slab model of the tetragonal Hf0.5Zr0.5O2 (001) surface (P42/nmc, free-standing, 2 cation layers), indexed on a 3.6 × 3.6 × 5.2 Å cell, Hf and Zr in alternate planes, with 2 H2O taken up on each face per 26 Å² cell
functional: HSE06 on r2SCAN+rVV10 geometries
remark: not checked against measurements; it may have no barrier to the lower form; sensitive to the arrangement of H; only metastable; the k-mesh can miss a band edge
electron affinity E_ea of the termination with the higher vacuum energy, using the bulk conduction band edge: 0.72 eV
E_vac − E_CBM(bulk) at the face with the lower vacuum level: 0.20 eV